Within r2SCANh, MoSeTe (P3m1) (remark: doubtful: it includes the strain energy of another functional's geometry) is found to have an energy relative to the P-6m2 order with 0% unlike pairs of -1.130 meV/atom.
GeSiC₂ (P6̄m2) (P6̄m2 ordered phase, 50% dissimilar pairs) was studied in PET-OMat-S (machine-learned potential) (remark: doubtful: it includes the strain energy of another functional's geometry), where its energy relative to the P-6m2 order with 0% unlike pairs equals -18.92 meV/atom.